Calculated properties

When Co2CuGe2 [No. 51] (double counting: fixed, kelvin: 600) is calculated with r2SCAN+DMFT at 600 K with a fixed double counting, the magnetic-ion contribution to the states at the poorer edge of the DMFT gap (0 if there is no gap or a wide band sets it) is 0.00 %.